We ran r2SCAN+rVV10 on r2SCAN geometries on (111) cleavage with Mn replacing Al atoms at the fracture plane in cubic Al (Fm-3m, No. 225) (3.63 Mn atoms/nm² (1 per 4 primitive surface cells), charge-neutral supercell, cleaved between atomic layers 2.30 Å apart) (remark: not checked against measurements) and found that its change in rigid work of separation per Mn atom relative to the pure crystal is 0.20 eV, its maximum traction under rigid separation (estimated at the r2SCAN peak-traction opening) is 15.0 GPa and its relative change in cohesive strength vs. the pure crystal (estimated at the r2SCAN peak-stress separation) is 6.9 %.